{"compound": "Ca₂HfZrP₄", "space_group": "P2/m, #10", "system": "constrained to the Sr₂HfZrP₄ lattice", "method": "PBEsol+SOC", "density of states within about 0.2 eV of the Fermi level [states/eV per atom]": 0.149}
{"compound": "δ′-NbN", "system": "ε_[11̄00] = -0.75%, uniaxial", "method": "HSE06 hybrid DFT", "density of states within about 0.2 eV of the Fermi level [states/eV per atom]": 0.126, "energy relative to the unstrained cell [meV/atom]": 1.001, "uniaxial stress, positive in tension [GPa]": -4.194}
{"compound": "Zn₃Al", "space_group": "C2/m, #12", "system": "(010) in-plane biaxial strain of +2%, no out-of-plane cell relaxation", "method": "DFT (PBEsol)", "density of states within about 0.2 eV of the Fermi level [states/eV per atom]": 0.299, "mean Fermi velocity [10⁵ m/s]": 13.38, "mean in-plane stress, positive in tension [GPa]": 3.713}
{"compound": "InBSb₂", "space_group": "P4̄m2, #115", "method": "r2SCAN+D4", "density of states within about 0.2 eV of the Fermi level [states/eV per atom]": 0.074}
{"compound": "ZnHgBi₂As₂", "space_group": "Pm, #6", "method": "AM05", "density of states within about 0.2 eV of the Fermi level [states/eV per atom]": 0.382}
{"compound": "Ba₂Au₂SnAs", "space_group": "P6̄m2, #187", "method": "DFT-LDA", "density of states within about 0.2 eV of the Fermi level [states/eV per atom]": 0.530}
{"compound": "TiW2NbSi4", "space_group": "Pmm2", "method": "vdW-DF", "density of states within about 0.2 eV of the Fermi level [states/eV per atom]": 0.489}
{"compound": "CaLaIn₄", "space_group": "Imm2, #44", "method": "HSE06 hybrid DFT", "density of states within about 0.2 eV of the Fermi level [states/eV per atom]": 0.439}